According to r2SCAN+rVV10, a slab model of the tetragonal HfO2 (101) surface (P42/nmc, free-standing, 6 cation layers) (indexed on a 3.6 × 3.6 × 5.2 Å cell, bare, doped with 2 Dy for Hf and 1 O vacancy per 45 Å² cell, dopants in the second cation layer) (remark: not checked against measurements; the doped film is only metastable) has a solution energy (taking up bixbyite Dy2O3 and giving off monoclinic HfO2) of -0.690 eV per Dy and a dopant-induced shift in the vacuum-level step ΔE_vac (dopant side minus far side) of -1.13 eV.